* Sc4Pt2Al [R-3m]: r²SCAN Bader volume averaged over Sc sites 11.8 Å3, Bader volume averaged over Pt sites 36.1 Å3, Bader volume averaged over Al sites 19.4 Å3
* YScPt2Sb2 [Pm]: r²SCAN Bader volume averaged over Y sites 15.1 Å3, Bader volume averaged over Sc sites 11.4 Å3, Bader volume averaged over Pt sites 26.8 Å3, Bader volume averaged over Sb sites 27.7 Å3